Calculated properties

Crystal; Case; Theory; Ta charge in Knizia's intrinsic atomic orbital scheme [e]; Intrinsic atomic orbital charge on the maltolate ligand [e]; IAO group charge averaged over the hydroxide ligands [e]; IAO atomic charge of the oxido ligand [e]; net atomic charge of the most positive H from IAO population analysis [e]
[TaO(C₆H₅O₃)(OH)₃]- in aqueous media; "distorted octahedral, singlet, ligand bound by 1 carbonyl O and 1 phenolic O; ligand, in any protonation state: maltolate"; ωB97M-V/SMD//B3LYP-D4 with no outer waters; 1.87; -0.47; -0.51; -0.87; 0.391